We ran r²SCAN on PdPtAl3 [P3m1] and found that its real part of the dielectric function at 633 nm is 5.9 and its imaginary dielectric function ε_2(633 nm) is 16.

When Y4Cu3Ga [R-3m] is calculated with r²SCAN, the real part of the dielectric function at 633 nm is -0.20 and the imaginary dielectric function ε_2(633 nm) is 12.

We ran r²SCAN on SrPt2B [P6_222] and found that its real part of the dielectric function at 633 nm is -2.3 and its imaginary dielectric function ε_2(633 nm) is 16.

We ran r²SCAN on DyPt3B [P4mm] and found that its real part of the dielectric function at 633 nm is 1.3 and its imaginary dielectric function ε_2(633 nm) is 37.

When Rh5SnGe [P4/mmm] is calculated with r²SCAN, the real part of the dielectric function at 633 nm is -6.2 and the imaginary dielectric function ε_2(633 nm) is 22.

We ran r²SCAN on LaNi2SbAs [P4/nmm] and found that its real part of the dielectric function at 633 nm is 2.7 and its imaginary dielectric function ε_2(633 nm) is 16.

When Ca3IrSi3 [Cmcm] is calculated with r²SCAN, the real part of the dielectric function at 633 nm is 4.4 and the imaginary dielectric function ε_2(633 nm) is 15.

We ran r²SCAN on BaLaAl4 [F-43m] and found that its real part of the dielectric function at 633 nm is -5.0 and its imaginary dielectric function ε_2(633 nm) is 19.

When FeGe [Pnma] is calculated with r²SCAN, the real part of the dielectric function at 633 nm is 0.33 and the imaginary dielectric function ε_2(633 nm) is 20.

When CaCuSi2 [Cmcm] is calculated with r²SCAN, the real part of the dielectric function at 633 nm is 5.0 and the imaginary dielectric function ε_2(633 nm) is 14.

When MgHfAgAu [F-43m] is calculated with r²SCAN, the real part of the dielectric function at 633 nm is -4.2 and the imaginary dielectric function ε_2(633 nm) is 9.8.

We ran r²SCAN on Sc2W4Si5 [Ibam] and found that its real part of the dielectric function at 633 nm is 11 and its imaginary dielectric function ε_2(633 nm) is 22.

When ScHfAl6 [P4/mmm] is calculated with r²SCAN, the real part of the dielectric function at 633 nm is 8.0 and the imaginary dielectric function ε_2(633 nm) is 20.

We ran r²SCAN on NiZn2 [P4/mmm] and found that its real part of the dielectric function at 633 nm is -2.8 and its imaginary dielectric function ε_2(633 nm) is 10.

When Y2Ni3PdP4 [P-4m2] is calculated with r²SCAN, the real part of the dielectric function at 633 nm is 2.3 and the imaginary dielectric function ε_2(633 nm) is 18.

When YNi2Cu3 [P6/mmm] is calculated with r²SCAN, the real part of the dielectric function at 633 nm is -4.0 and the imaginary dielectric function ε_2(633 nm) is 17.

We ran r²SCAN on CaYRu2Si4 [Pm] and found that its real part of the dielectric function at 633 nm is 4.4 and its imaginary dielectric function ε_2(633 nm) is 13.

We ran r²SCAN+rVV10 on La2YTe3 [Immm] and found that its real part of the dielectric function at 633 nm is -0.58 and its imaginary dielectric function ε_2(633 nm) is 3.9.

We ran r²SCAN on Ta4MoMn [P4/mmm] and found that its real part of the dielectric function at 633 nm is 3.6 and its imaginary dielectric function ε_2(633 nm) is 30.

We ran r²SCAN on SrPd5P2 [Immm] and found that its real part of the dielectric function at 633 nm is 0.94 and its imaginary dielectric function ε_2(633 nm) is 13.

We ran r²SCAN on HfZr3Ru4 [Pmmm] and found that its real part of the dielectric function at 633 nm is 5.3 and its imaginary dielectric function ε_2(633 nm) is 24.

When Mn2FeGe [P4/mmm] is calculated with r²SCAN, the real part of the dielectric function at 633 nm is 1.9 and the imaginary dielectric function ε_2(633 nm) is 27.

When Sc3Rh5 [Cmmm] is calculated with r²SCAN, the real part of the dielectric function at 633 nm is -1.7 and the imaginary dielectric function ε_2(633 nm) is 20.

We ran r²SCAN on YTaRu2 [P4/mmm] and found that its real part of the dielectric function at 633 nm is 8.3 and its imaginary dielectric function ε_2(633 nm) is 23.